cubic ScRhFeCd (F4̄3m) / PET-OMat-S (machine-learned potential) / atomic volume: 16.6 Å^3/atom
Mo6Sn2O (Fm-3m) / r2SCAN meta-GGA / D(E) averaged from about 0.2 eV below to about 0.2 eV above EF: 0.905 states/eV per atom
orthorhombic Ta₃Ir₅ (Amm2) / DFT (PBEsol) / lowest zone-centre optic mode frequency (negative when imaginary): 86.48 cm⁻¹
Ta2GaSi (R3m) / TM / D(E) averaged from about 0.2 eV below to about 0.2 eV above EF: 0.516 states/eV per atom / Fermi-surface average of vF: 4.252 10⁵ m/s
MnFe2Al2In (I4/mmm) / HSE12 (remark: doubtful: the cell isn't fully relaxed) / magnetization M: 1.51 μ_B/atom
tetragonal Na₂SCl₄IBr (I4) / Hartree-Fock / calculated bandgap: 9.25 eV
cubic Co₆In₂CN (Fm3̄m) / r2SCAN meta-GGA / crystal density: 8.996 g/cc / average distance from each atom to its closest neighbor: 2.072 Å / a-axis length: 7.662 Å / average distance from N to its 6 nearest neighbors: 1.913 Å / average distance from C to its 6 nearest neighbors: 1.919 Å
Ge3Si (P-4m2), at 2 GPa / HSE06 hybrid DFT / calculated direct band gap: 1.224 eV
monoclinic Zn₃Pt₆CoNi₂ (C2/m), in the unit cell of Mg₃Pt₆CoNi₂ / MACE-MPA-0 (machine-learned potential) / lowest zone-centre optic mode frequency (negative when imaginary): 33.40 cm⁻¹
alpha-boron (R3̄m), +1.2% equibiaxial strain in (0001) / r2SCAN+D4 (remark: without LO-TO splitting) / highest Γ-point phonon frequency: 1185 cm⁻¹
AlSc3Ru2 (P4/mmm) / HSE06 hybrid DFT / calculated bandgap: 0.00 eV
Ca2TiSnO6 (Fm-3m) / HSE06 hybrid DFT / calculated bandgap: 4.96 eV